Computed values

Q: What does PBE give for monoclinic CuCr₂B₂O₁₀ (space group No. 5)?
A: The density is 2.68 g/cm³ and the cohesive energy is 5.45 eV/atom.

Q: What does r2SCAN+U give for CuCr2O4 (space group I41/amd)?
A: The density is 5.40 g/cm³ and the energy above competing phases is 12 meV/atom.
Experiment gives CuCr2O4 (I41/amd) a density of 5.4 g/cm³ (tetragonal spinel).